r²SCAN run on CuIn4Ir in #123 (remark: metallic, and in good metals electrons carry most of the heat) finished: electronic thermal conductivity by Wiedemann Franz at 300 K = 71 W/(m K), bulk over shear modulus = 2.87, longitudinal sound speed = 3.79 km/s, transverse sound speed = 1.85 km/s, mean sound speed = 2.07 km/s, Debye temperature = 223 K, minimum lattice thermal conductivity = 0.54 W/(m K)
r²SCAN run on Nb3S6Sn in #182 (remark: metallic, and in good metals electrons carry most of the heat) finished: electronic thermal conductivity by Wiedemann Franz at 300 K = 9.8 W/(m K), bulk over shear modulus = 1.45, longitudinal sound speed = 5.17 km/s, transverse sound speed = 3.10 km/s, mean sound speed = 3.43 km/s, Debye temperature = 368 K, minimum lattice thermal conductivity = 0.82 W/(m K)
r²SCAN run on RhAu2Zn3 in P4/mmm (remark: metallic, and in good metals electrons carry most of the heat) finished: electronic thermal conductivity by Wiedemann Franz at 300 K = 82 W/(m K), bulk over shear modulus = 3.69, longitudinal sound speed = 3.96 km/s, transverse sound speed = 1.77 km/s, mean sound speed = 2.00 km/s, Debye temperature = 242 K, minimum lattice thermal conductivity = 0.69 W/(m K)
r²SCAN run on C2SbSeZr4 in #187 (remark: metallic, and in good metals electrons carry most of the heat) finished: electronic thermal conductivity by Wiedemann Franz at 300 K = 20 W/(m K), bulk over shear modulus = 1.96, longitudinal sound speed = 5.99 km/s, transverse sound speed = 3.30 km/s, mean sound speed = 3.68 km/s, Debye temperature = 424 K, minimum lattice thermal conductivity = 1.0 W/(m K)
r²SCAN run on Ba3Si4Zn2 in #12 (remark: metallic, and in good metals electrons carry most of the heat) finished: electronic thermal conductivity by Wiedemann Franz at 300 K = 8.6 W/(m K), bulk over shear modulus = 1.28, longitudinal sound speed = 4.86 km/s, transverse sound speed = 3.01 km/s, mean sound speed = 3.31 km/s, Debye temperature = 332 K, minimum lattice thermal conductivity = 0.69 W/(m K)
r²SCAN run on NbRh7 in #225 (remark: metallic, and in good metals electrons carry most of the heat) finished: electronic thermal conductivity by Wiedemann Franz at 300 K = 70 W/(m K), bulk over shear modulus = 1.78, longitudinal sound speed = 6.33 km/s, transverse sound speed = 3.59 km/s, mean sound speed = 3.99 km/s, Debye temperature = 492 K, minimum lattice thermal conductivity = 1.3 W/(m K)
r²SCAN run on Pd5AgP in P4/mmm (remark: metallic, and in good metals electrons carry most of the heat) finished: electronic thermal conductivity by Wiedemann Franz at 300 K = 76 W/(m K), bulk over shear modulus = 3.37, longitudinal sound speed = 4.71 km/s, transverse sound speed = 2.17 km/s, mean sound speed = 2.45 km/s, Debye temperature = 294 K, minimum lattice thermal conductivity = 0.82 W/(m K)
r2SCAN+rVV10 run on La2SbSe in P4/mmm (remark: metallic, and in good metals electrons carry most of the heat) finished: electronic thermal conductivity by Wiedemann Franz at 300 K (r2SCAN) = 28 W/(m K), bulk over shear modulus = 1.79, longitudinal sound speed = 4.24 km/s, transverse sound speed = 2.40 km/s, mean sound speed = 2.67 km/s, Debye temperature = 251 K, minimum lattice thermal conductivity = 0.50 W/(m K)
r²SCAN run on SrNi2P4 in Fddd (remark: metallic, and in good metals electrons carry most of the heat) finished: electronic thermal conductivity by Wiedemann Franz at 300 K = 17 W/(m K), bulk over shear modulus = 1.97, longitudinal sound speed = 6.29 km/s, transverse sound speed = 3.46 km/s, mean sound speed = 3.85 km/s, Debye temperature = 449 K, minimum lattice thermal conductivity = 1.1 W/(m K)
r²SCAN run on InNTi2 MAX phase (remark: metallic, and in good metals electrons carry most of the heat) finished: electronic thermal conductivity by Wiedemann Franz at 300 K = 22 W/(m K), bulk over shear modulus = 1.58, longitudinal sound speed = 6.51 km/s, transverse sound speed = 3.82 km/s, mean sound speed = 4.23 km/s, Debye temperature = 519 K, minimum lattice thermal conductivity = 1.3 W/(m K)
r²SCAN run on Mn7Pd9 in #139 (remark: metallic, and in good metals electrons carry most of the heat) finished: electronic thermal conductivity by Wiedemann Franz at 300 K (PBEsol) = 56 W/(m K), bulk over shear modulus = 2.17, longitudinal sound speed = 5.00 km/s, transverse sound speed = 2.67 km/s, mean sound speed = 2.98 km/s, Debye temperature = 362 K, minimum lattice thermal conductivity = 0.96 W/(m K)
r²SCAN run on Al2PrSi2 in #164 (remark: metallic, and in good metals electrons carry most of the heat) finished: electronic thermal conductivity by Wiedemann Franz at 300 K = 40 W/(m K), bulk over shear modulus = 1.80, longitudinal sound speed = 5.96 km/s, transverse sound speed = 3.37 km/s, mean sound speed = 3.75 km/s, Debye temperature = 402 K, minimum lattice thermal conductivity = 0.92 W/(m K)
r²SCAN run on AlGa2Ir3 in #123 (remark: metallic, and in good metals electrons carry most of the heat) finished: electronic thermal conductivity by Wiedemann Franz at 300 K = 64 W/(m K), bulk over shear modulus = 2.98, longitudinal sound speed = 4.90 km/s, transverse sound speed = 2.36 km/s, mean sound speed = 2.65 km/s, Debye temperature = 330 K, minimum lattice thermal conductivity = 0.93 W/(m K)
r²SCAN run on Ti3Si in I4/mmm (remark: metallic, and in good metals electrons carry most of the heat) finished: electronic thermal conductivity by Wiedemann Franz at 300 K = 17 W/(m K), bulk over shear modulus = 1.84, longitudinal sound speed = 7.22 km/s, transverse sound speed = 4.05 km/s, mean sound speed = 4.51 km/s, Debye temperature = 537 K, minimum lattice thermal conductivity = 1.4 W/(m K)
r²SCAN run on LaPdP in P63/mmc (remark: metallic, and in good metals electrons carry most of the heat) finished: electronic thermal conductivity by Wiedemann Franz at 300 K = 11 W/(m K), bulk over shear modulus = 2.27, longitudinal sound speed = 4.88 km/s, transverse sound speed = 2.57 km/s, mean sound speed = 2.87 km/s, Debye temperature = 310 K, minimum lattice thermal conductivity = 0.73 W/(m K)
r2SCAN+rVV10 run on Bi3Sr4 in #220 (remark: metallic, and in good metals electrons carry most of the heat) finished: electronic thermal conductivity by Wiedemann Franz at 300 K (r2SCAN) = 4.2 W/(m K), bulk over shear modulus = 2.01, longitudinal sound speed = 2.96 km/s, transverse sound speed = 1.62 km/s, mean sound speed = 1.80 km/s, Debye temperature = 161 K, minimum lattice thermal conductivity = 0.31 W/(m K)